## Fe6CoNi (Amm2)
PET-OMat-S (machine-learned potential) results
energy of formation: -0.01 eV per atom

## WGeSn (C2/m)
MACE-MPA-0 (machine-learned potential) results
energy of formation: 0.27 eV per atom